Computed values

orthorhombic Ac3Pt4Ga4 intermetallic in No. 71; r²SCAN; calculated density: 11.47 g/cc; energy above the convex hull of competing phases: -10 meV atom⁻¹; crystal binding energy relative to isolated atoms: 5.13 eV per atom; density of states at the Fermi level: 0.56 per eV per atom